First-principles data

According to DFT-r2SCAN, the orthorhombic HfO8SiSn2 (010) surface (space group Immm) (9.8 Å film) has an electron affinity (EA) of 5.23 eV.
According to r2SCAN+rVV10, a neutral Cr vacancy (12-fold site) in hexagonal Cr2Mo (space group P63/mmc) (36-atom cell, Cr-rich) has an E_form of 1.81 eV.
At the DFT-r2SCAN level, the tetragonal AgAlCd2Se4 (100) surface (space group I-42m) (6.0 Å film) shows a surface formation energy of 0.57 J/m^2.
According to DFT (LDA), the orthorhombic Bi2O6Se (110) surface (space group Ccce) (8.0 Å film) has an electron affinity (EA) of 4.42 eV.
According to DFT-HSE06, a neutral O vacancy in tetragonal Ga2OY4 (space group I4/mmm) (35-atom cell) has a mean density of states in a window of roughly ±0.4 eV centred on EF of 0.308 states/eV per atom.
At the DFT-PBEsol level, monoclinic LiNaO4PdZn (space group P2/m) shows a mass density of 5.352 g/cm^3, a mean NN distance of 2.097 angstrom, a lattice parameter a of 5.366 angstrom, a b-axis length of 3.025 angstrom, a cell length c of 5.444 angstrom and a lattice angle β of the conventional cell of 111.1 °.
According to DFT (LDA), the (010) surface of NiTi (space group Pnma) (8.1 Å film) has a mean density of states in a window of roughly ±0.2 eV centred on EF of 1.195 states/eV per atom.
At the DFT-r2SCAN level, a (001)-oriented film of Co2Ni (about 10 Å thick ({100} on the underlying cubic axes), with Rh for the outermost Co) shows a max. atomic spin moment ms of 1.987 μB.
According to DFT-PBEsol, Mn substituting for Cu in CoNi2Cu (space group P4/mmm) (1 in 8) has a mean density of states in a window of roughly ±0.4 eV centred on EF of 0.962 states/eV per atom, a spin polarization P close to the Fermi level of -51.85 %, a total magnetization of the cell of 25.43 μB and a max. atomic spin moment ms of 3.189 μB.
According to DFT-r2SCAN, the tetragonal FeNi (100) surface (space group P4/nmm) (4.9 Å film) has a calculated energy band gap of 0.00 eV.
According to PET-OMat-S (machine-learned potential), orthorhombic Cd2MgSTe2 (space group Immm) has a cell volume per atom of 25.6 Å³/atom.
At the SOGGA level, a substitutional As impurity at the P site (3-fold site) in trigonal Cu2Mg3P4Zn2 (space group P-3m1) (1 in 12) shows a mean density of states in a window of roughly ±0.4 eV centred on EF of 0.080 states/eV per atom.